Computed values

| crystal | case | functional | remark | result |
|---|---|---|---|---|
| thermal ALD of RuSi on Ru/Si-terminated CsCl-type RuSi(110) from Ru(acac)2(CO)2, then SiH3CH3 | doses: 10 Pa for 2 s then 100 Pa for 10 s, with 5 s purges, acac: acetylacetonate | a mean-field microkinetic model on r2SCAN+rVV10//rev-vdW-DF2 (worse than guessing on published processes) | this model missed its lab check; the model has no sink for the precursor's carbon, so any that stays limits growth; saturation is unsure, as dense layers rebuild the surface; no growth of RuSi, with solid C favoured; that may be false, as this functional puts deposition too far uphill | net number of Ru atoms deposited per unit area per cycle at 100 °C 0.00 atoms/nm²; net number of Si atoms deposited per unit area per cycle at 100 °C 0.00 atoms/nm² |
| F_i in a-Ga₂O₃ | fluoride site at q = -1, F–Ga bond lengths 2.07 and 2.18 Å, Fermi level at the CBM, referenced to ½F₂ | r²SCAN | a learned potential made the glass; not checked against measurements; one site in one model | E^f (q = -1) -3.52 eV |
| (2×1)-reconstructed Si₀.₅Ge₀.₅(100) surface with every dimer atom capped by a single Cl, after adsorbing 19.6 × 10¹⁴ O atoms/cm² | reaction H2O(g) → O(surface) + H2(g), surface unit cell of 1.23 nm² | r2SCAN+rVV10 | this method missed its lab check on metals; a rebuilt layer, which a real surface needn't reach; one random arrangement of the alloy | mean energy of reaction for building up this coverage from zero -1.44 eV |
| sphalerite-type Ga₀.₇₅Sc₀.₂₅N with La occupying 12.5% of the cation sublattice | unstressed, disorder represented by a single Ga₃₀Sc₁₂La₆N₄₈ quasirandom cell | GGA-PBEsol | not checked against measurements | a-axis lattice parameter 4.706 Å |
| amorphous In-Ga-Zn oxide (In:Ga:Zn = 1:1:2) | Ga atom (bonded to 4 O at 1.82 to 1.88 Å), defect-free, quenched sample 6 | r2SCAN with semicore states | such values missed their lab check; a learned potential made the glass | C_Q(⁷¹Ga) -14.8 MHz |
| a 3-atom Ti cluster on a free monolayer of MoS2, with one top S in 16 missing | lowest form found, unreacted with the surface | GGA-PBEsol | the same calculation in r2SCAN+rVV10 missed its lab check; each separated part has a vacancy of its own; a cluster reacted with the surface in this method; the heaped form may be barely stable, or a saddle; the flat form isn't level | energy gain per atom on clustering of isolated adatoms (positive if clustering is favorable) -1.29 eV |
| aqueous-phase reaction between H₂O₂ and Si(OH)₃(CH₂SiH₃) forming H₂O and Si(OH)₃(OCH₂SiH₃) | undissociated species, c = 1 mol/L, pure H2O as implicit solvent only | DLPNO-CCSD(T)/CBS//B3LYP-D4 plus ωB97M-V/SMD solvation | checked against only a few measurements | Gibbs free energy of reaction at 25 °C -315.1 kJ/mol |
| the reaction Al(CH3CH(CH2)CH3)2(acac)* → Al(CH3CH(CH2)CH3)(acac)* + CH3CH(CH2)CH3* on Al/Co-terminated CoAl(110) | acac: acetylacetonate | optB88-vdW//rev-vdW-DF2 | the same calculation in rev-vdW-DF2 missed its lab check; the program warned about an electronic state; an earlier saddle may be higher | intrinsic activation energy of the surface step, from the adsorbed reactant 0.81 eV; saddle-point energy with respect to the gaseous reactant -1.27 eV |